PET-OMat-S (machine-learned potential) run on Sr2ZrTiO6 (strontium zirconium titanium oxide) (I4/m, no. 87), (100)-oriented surface, film thickness 8.5 Å finished: specific surface energy = 0.95 J/m²
PBEsol run on (110)-oriented zinc-blende indium(III) antimonide surface, film thickness 13.9 Å finished: E_vac − E_VBM = 4.53 eV [observed: ionisation energy 4.77 eV (single crystal, (110) face, photoelectric threshold)]
LDA run on 2H β-gallium(II) selenide, freestanding sheet, 2-layer finished: E_vac − E_CBM = 4.37 eV [observed: GaSe (phase not stated): electron affinity 3.35 eV]
PBE run on HfPtSi (hafnium platinum silicide) (F-43m, no. 216), (110)-oriented surface, film thickness 8.6 Å finished: specific surface energy = 2.05 J/m²